{"formula": "fully strained Al0.25Ga0.75N epilayer on GaN(0001)", "case": "N vacancy (charge +1; 4.1 Å into the Al0.25Ga0.75N from the interface at the N face (000-1) of GaN; nearest its centre are Ga at 2.0 Å, Ga at 2.0 Å and Ga at 2.0 Å) in a stack", "xc": "PBEsol on HSE06 geometries", "remark": "atoms' shifts narrowly missed their lab check; one small model of the interface; the alloy is an ordered stand-in", "mean defect-induced chemical shift of the gallium 2p binding energy (initial state, 3 atoms at 2.0 Å from the defect centre) [eV]": 0.89, "defect-induced initial-state Al 2p CLS of a single atom at 2.0 Å from the centre of the defect [eV]": 1.06, "mean defect-induced chemical shift of the nitrogen 1s binding energy (initial state, 5 atoms at 3.1 Å from the defect centre) [eV]": 0.50, "average initial-state N 1s BE shift due to the defect for the 4 atoms in the lower-valued of 2 groups 3.2 Å from its center [eV]": 0.48, "defect-induced ΔEB(N 1s) (initial state, one atom 3.2 Å from the defect center, higher of 2 distinct values there) [eV]": 0.55, "defect-induced initial-state Ga 2p CLS of a single atom at 3.2 Å from the centre of the defect [eV]": 0.37}
{"formula": "GaN(0001)–Al2O3 interface structure", "case": "Ga vacancy (charge -3; 3.4 Å into the GaN from the interface at the Ga face (0001) of GaN; nearest its centre are N at 2.1 Å, N at 2.2 Å and N at 2.2 Å) in a stack", "xc": "PBEsol on HSE06 geometries", "remark": "atoms' shifts narrowly missed their lab check; one small model of the interface; the glass has partly ordered; includes a wider rearrangement of the stack", "mean defect-induced initial-state ΔEB(Ga 2p) over 3 atoms 3.2 Å from the defect's centre (3rd highest of 3 groups there) [eV]": -1.27, "initial-state Ga 2p core-level binding-energy shift from the defect, 2-atom mean at 3.2 Å from the defect's centre, sort ranked 2nd highest in value of 3 there [eV]": -1.21, "initial-state Ga 2p core-level shift (CLS) in binding energy due to the defect for a single atom at 3.2 Å from its centre (highest in value of 3 inequivalent sites there) [eV]": -1.10, "defect-induced initial-state N 1s CLS of a single atom at 3.3 Å from the centre of the defect [eV]": -1.02}